{"formula": "gaseous AgC10H19N2, the monomer of Ag2(C10H19N2)2 (C10H19N2 has SMILES CC(C)(C)N=C1CCC(C)(C)[N-]1)", "case": "from the crystal with space group P21/c, 2 formula units per primitive cell", "xc": "rev-vdW-DF2", "lowest harmonic frequency [1/cm]": 44}
{"formula": "gaseous Mg(tmeda)(hfac)2", "case": "from the crystal with space group C2/c, 2 formula units per primitive cell", "xc": "rev-vdW-DF2", "lowest harmonic frequency [1/cm]": 13}